First-principles data

Crystal; Symmetry; Functional; First-step H2 uptake by mass [%]
Zr5Ir3; P63/mcm, no. 193; r2SCAN; 0.39